DFT results

trigonal Ga₃Sc₂AlP₅N in P31m, no. 157; GGA-PBEsol (remark: doubtful: the cell and its end members may not have kept one structure); energy of mixing from Ga3Sc2AlN6 and Ga3Sc2AlP6 in the P31m structure 142.8 meV/atom